First-principles data

clean β2(2×4) reconstruction of GaAs(001), neutral Ge atom on Ga's site, A = 2.55 nm² per surface cell | rev-vdW-DF2//r²SCAN+rVV10 (remark: r2SCAN+rVV10 missed its lab check; includes a rearrangement of the surface) | segregation energy from the sixth atomic layer to the second atomic layer (a fourfold site) (negative if favourable) -0.27 eV | segregation energy from the sixth atomic layer to the fourth atomic layer (negative if favourable) -0.15 eV